With ωB97X-D3(BJ), we obtain for the transition state for the gas-phase protolysis reaction Ti(CH3O)2Br2 + CH3OH → Ti(CH3O)3Br + HBr (singlet-state reaction) a d(H–Br) of the forming bond of 1.67 Å and a MBO(H···Br) for the bond being formed of 0.60.

With ωB97X-D3(BJ), we obtain for the transition state for the gas-phase protolysis reaction MoO2BrF + HF → MoO2F2 + HBr (singlet-state reaction) a d(H–Br) of the forming bond of 1.57 Å and a MBO(H···Br) for the bond being formed of 0.66.

Calculations on the WBr5···CH3OH precursor complex on the gas-phase protolysis pathway to W(CH3O)Br4 + HBr (in the doublet electronic state) with ωB97X-D3(BJ) yield a distance between the H and Br atoms that become bonded in the reaction of 2.59 Å and a Mayer bond order of the new H–Br bond made by the reaction of 0.02.

Calculations on the Ta(OH)Br4···H2O precursor complex on the gas-phase protolysis pathway to Ta(OH)2Br3 + HBr (singlet spin state) with ωB97X-D3(BJ) yield a distance between the H and Br atoms that become bonded in the reaction of 2.78 Å and a Mayer bond order of the new H–Br bond made by the reaction of 0.00.

With ωB97X-D3(BJ), we obtain for the reactant complex of the gas-phase protolysis BBr3 + CH3CH(CH3)OH → BBr2OCH(CH3)2 + HBr (singlet) a distance between the H and Br atoms that become bonded in the reaction of 2.69 Å and a Mayer bond order of the new H–Br bond made by the reaction of 0.03.